Simulation summary

When O in an interstitial position complexed with O in an interstitial position (O_{i}–O_{i}) in 4H-SiC (4H polytype, charge -1, spin 1/2, about C1 symmetry, nucleus: C with 4 Si at 1.84 to 2.00 Å and 1 O at 2.10 Å, with the most spin) is calculated with r²SCAN on HSE06 geometries (remark: this charge is never the stable one; in a test radical the isotropic part was over 25% off the all-electron value), the ¹³C isotropic hyperfine parameter a_iso is 103 MHz and the ¹³C anisotropic hyperfine parameter b (A∥ = a + 2b) is 37.8 MHz.
When a vacancy complexed with H in an interstitial position (V_{C}–H_{i}) in diamond (C) (charge 0, spin 3/2, about C3v symmetry, nucleus: C with 4 C at 1.49 to 1.55 Å, 1.49 Å from the atom with the most spin, mean of 3 alike) is calculated with r²SCAN on HSE06 geometries (remark: a state with opposed spins is lower; not HSE06's ground state; in a test radical the isotropic part was over 25% off the all-electron value), the ¹³C isotropic hyperfine parameter a_iso is -7.28 MHz and the ¹³C anisotropic hyperfine parameter b (A∥ = a + 2b) is 1.04 MHz.